1. tetragonal Sc2S [P4/nmm]: r²SCAN+rVV10 (remark: the magnetic order is undecided) maximum atomic magnetic moment μ_max 0.17 μ_B, saturation magnetisation μ_0M_s 0.00 T, magnitude of the spin polarization at the Fermi level 0.00 %, lowest energy among non-FM spin configurations, referenced to FM -2 meV per magnetic atom